Simulation summary

crystal & case & method & remark & result \\
\hline
β-Si₃N₄(0001) with OH at 6.0 × 10¹⁴ cm⁻² and NH at 6.0 × 10¹⁴ cm⁻² & ordered monolayer of the silanetriol C12H28O3Si (O-H* + R-Si(OH)3 → O-Si(OH)2R* + H2O, R = dodecyl), 2 molecules/nm², 1 per cell & BEEF-vdW on rev-vdW-DF2 geometries & this kind of calculation missed its lab check; such changes were mostly too negative; the silanes aren't cross-linked & work function shift ΔΦ on coating (vacuum-level step, excluding band bending) -1.40 eV \\
W(110) (clean surface) & ordered monolayer of the phosphonic acid C12H27O3P (R-PO(OH)2 → RPO3* + H2, R = dodecyl), 4.04 molecules/nm², 2 per cell & r2SCAN+rVV10 on rev-vdW-DF2 geometries & this kind of calculation missed its lab check; such changes were mostly too negative & WF shift vs. uncoated substrate -1.77 eV \\
2×1 reconstruction of Si(100) with one H at each end of every dimer & ordered monolayer of the alkene C12H7F17 (Si-H* + R-CH=CH2 → Si-CH2CH2R*, R = 1H,1H,2H,2H-perfluorodecyl), 3.38 molecules/nm², 2 per cell & r2SCAN+rVV10 on rev-vdW-DF2 geometries & this kind of calculation missed its lab check; such changes were mostly too negative & work function shift ΔΦ on coating (vacuum-level step, excluding band bending) 0.68 eV \\
Al₂O₃(0001) (α phase, clean surface) & ordered monolayer of the thiol C11H24OS (R-SH → RS* + H*, R = 11-hydroxyundecyl, H* on a surface anion), 2.56 molecules/nm², 1 per cell & BEEF-vdW on rev-vdW-DF2 geometries & this kind of calculation missed its lab check; such changes were mostly too negative & work function shift ΔΦ on coating (vacuum-level step, excluding band bending) 0.55 eV \\
bare Mo(110) & ordered monolayer of the sulfonic acid C4H10O3S (R-SO3H → RSO3* + ½ H2, R = butyl), 4.77 molecules per nm², 1 per cell & rev-vdW-DF2 & this kind of calculation missed its lab check; such changes were mostly too negative & WF shift vs. uncoated substrate -3.09 eV \\
pristine (101) face of TiO₂ in the anatase structure & ordered monolayer of the thiol C11H22S (R-SH → RS* + H*, R = undec-10-enyl, H* on a surface anion), 5.17 molecules/nm², 2 per cell & BEEF-vdW on rev-vdW-DF2 geometries & this kind of calculation missed its lab check; such changes were mostly too negative; protons moved, so the layer isn't quite the equation's product & work function shift ΔΦ on coating (vacuum-level step, excluding band bending) -1.01 eV \\
bare monoclinic WO₃(001) substrate & ordered monolayer of the phosphonic acid C12H11O3P (R-PO(OH)2 → RPO3H* + H*, R = biphenyl-4-yl, H* on a surface anion), 1.84 molecules/nm², 1 per cell & BEEF-vdW on rev-vdW-DF2 geometries & this kind of calculation missed its lab check; such changes were mostly too negative; protons moved, so the layer isn't quite the equation's product & work function shift ΔΦ on coating (vacuum-level step, excluding band bending) -1.10 eV \\
bare Cu(111) & ordered monolayer of the carboxylic acid C12H22O2 (R-COOH → RCOO* + ½ H2, R = undec-10-enyl), 4.55 molecules per nm², 1 per cell & rev-vdW-DF2 & this kind of calculation missed its lab check; such changes were mostly too negative & WF shift vs. uncoated substrate -0.72 eV \\
bare Ag(111) & ordered monolayer of the thiol C6H5F9S (R-SH → RS* + ½ H2, R = 1H,1H,2H,2H-perfluorohexyl), 3.47 molecules per nm², 1 per cell & optB88-vdW on rev-vdW-DF2 geometries & this kind of calculation missed its lab check; without the metal adatoms that real thiolates bind; such changes were mostly too negative; noisy by about 0.05 eV & WF shift vs. uncoated substrate 0.97 eV \\
α-cristobalite SiO₂(101) surface with 4.9 single silanol groups per nm² & ordered monolayer of the silanetriol C6H3F5O3Si (O-H* + R-Si(OH)3 → O-Si(OH)2R* + H2O, R = pentafluorophenyl), 2.45 molecules/nm², 1 per cell & r2SCAN+rVV10 on rev-vdW-DF2 geometries & this kind of calculation missed its lab check; such changes were mostly too negative; the silanes aren't cross-linked & work function shift ΔΦ on coating (vacuum-level step, excluding band bending) 0.63 eV \\
clean TiN(100) surface & ordered monolayer of the amine C6H7N (R-NH2 → RNH2*, R = phenyl), 3.2 molecules/nm², 2 per cell & r2SCAN+rVV10 on rev-vdW-DF2 geometries & this kind of calculation missed its lab check; such changes were mostly too negative & WF shift vs. uncoated substrate -0.74 eV \\
clean Cu₂O(111) surface & ordered monolayer of the alcohol C18H38O (R-OH → RO* + H*, R = octadecyl, H* on a surface anion), 4.84 molecules/nm², 3 per cell & optB88-vdW on rev-vdW-DF2 geometries & this kind of calculation missed its lab check; such changes were mostly too negative; a non-stoichiometric surface may be more stable; not every molecule is bonded to the surface; protons moved, so the layer isn't quite the equation's product; includes a rearrangement of the surface & work function shift ΔΦ on coating (vacuum-level step, excluding band bending) -2.06 eV \\
bare monoclinic HfO₂(001) substrate & ordered monolayer of the sulfonic acid C12H26O3S (R-SO3H → RSO3* + H*, R = dodecyl, H* on a surface anion), 3.79 molecules/nm², 1 per cell & r2SCAN+rVV10 on rev-vdW-DF2 geometries & this kind of calculation missed its lab check; such changes were mostly too negative & work function shift ΔΦ on coating (vacuum-level step, excluding band bending) -1.28 eV \\
Ru(0001) (clean surface) & ordered monolayer of the amine C4H11N (R-NH2 → RNH2*, R = butyl), 5.29 molecules/nm², 1 per cell & rev-vdW-DF2 & this kind of calculation missed its lab check; such changes were mostly too negative & WF shift vs. uncoated substrate -3.18 eV \\
Rh(111) (clean surface) & ordered monolayer of the thiol C4H10S (R-SH → RS* + ½ H2, R = butyl), 5.36 molecules/nm², 1 per cell & rev-vdW-DF2 & this kind of calculation missed its lab check; such changes were mostly too negative & WF shift vs. uncoated substrate -1.98 eV \\
bare rutile SnO2(110) & ordered monolayer of the thiol C12H26S (R-SH → RS* + H*, R = dodecyl, H* on a surface anion), 2.33 molecules/nm², 1 per cell & r2SCAN+rVV10 on rev-vdW-DF2 geometries & this kind of calculation missed its lab check; sensitive to the slab's thickness; such changes were mostly too negative & work function shift ΔΦ on coating (vacuum-level step, excluding band bending) -1.15 eV \\